- La6BO6N3 (No. 63): r2SCAN shifted to the HSE06 gap refractive index at long wavelengths 2.21, electronic permittivity 4.89, refractive index at 589 nm 2.29, birefringence at long wavelengths 0.037, birefringence at 589 nm 0.050, onset of direct absorption at 1 per μm 3.13 eV
- Ba2TeF2 (No. 139): r2SCAN+rVV10 shifted to the HSE06 gap refractive index at long wavelengths 2.07, electronic permittivity 4.28, refractive index at 589 nm 2.17, birefringence at long wavelengths 0.083, birefringence at 589 nm 0.116, Abbe number 15
- WNaRb2F6 (No. 225): r2SCAN+U shifted to the HSE06 gap refractive index at long wavelengths 1.53, electronic permittivity 2.33, refractive index at 589 nm 1.54, Abbe number 70, onset of direct absorption at 1 per μm 6.57 eV, calculated onset above band gap 3.35 eV
- AlYSrSe4 (No. 11): r2SCAN+rVV10 shifted to the HSE06 gap refractive index at long wavelengths 2.43, electronic permittivity 5.89, refractive index at 589 nm 2.58, birefringence at long wavelengths 0.053, birefringence at 589 nm 0.044, onset of direct absorption at 1 per μm 3.13 eV
- Cs2ZnRuC6N6 (No. 225): r2SCAN shifted to the HSE06 gap refractive index at long wavelengths 1.77, electronic permittivity 3.15, refractive index at 589 nm 1.81, Abbe number 34, onset of direct absorption at 1 per μm 6.09 eV, calculated onset above band gap 0.29 eV
- AgPH2S4 (P1): r2SCAN shifted to the HSE06 gap refractive index at long wavelengths 2.13, electronic permittivity 4.52, refractive index at 589 nm 2.21, birefringence at long wavelengths 0.104, birefringence at 589 nm 0.119, Abbe number 18
- C15H30O4 (No. 1): r2SCAN+rVV10 shifted to the HSE06 gap refractive index at long wavelengths 1.59, electronic permittivity 2.54, refractive index at 589 nm 1.61, birefringence at long wavelengths 0.016, birefringence at 589 nm 0.016, Abbe number 74
- CrBrF6 (No. 4): r2SCAN+rVV10 shifted to the HSE06 gap refractive index at long wavelengths 1.62, electronic permittivity 2.64, refractive index at 589 nm 1.65, birefringence at long wavelengths 0.166, birefringence at 589 nm 0.178, Abbe number 40
- Gd6MnSi2S14 (P3): r2SCAN shifted to the HSE06 gap refractive index at long wavelengths 2.53, electronic permittivity 6.39, refractive index at 589 nm 2.68, birefringence at long wavelengths 0.006, birefringence at 589 nm 0.013, onset of direct absorption at 1 per μm 2.59 eV
- Al2HgTe3S (No. 1): r2SCAN+rVV10 shifted to the HSE06 gap refractive index at long wavelengths 2.74, electronic permittivity 7.51, refractive index at 589 nm 3.19, birefringence at long wavelengths 0.168, birefringence at 589 nm 0.459, onset of direct absorption at 1 per μm 2.11 eV
- NpInPb2Br8 (No. 10): r2SCAN+rVV10 shifted to the HSE06 gap refractive index at long wavelengths 2.04, electronic permittivity 4.15, refractive index at 589 nm 2.12, birefringence at long wavelengths 0.058, birefringence at 589 nm 0.064, Abbe number 17
- WLaB4 (No. 55): r2SCAN shifted to the HSE06 gap refractive index at long wavelengths 5.20, electronic permittivity 27.1, refractive index at 589 nm 4.05, birefringence at long wavelengths 0.349, birefringence at 589 nm 0.353, onset of direct absorption at 1 per μm 0.57 eV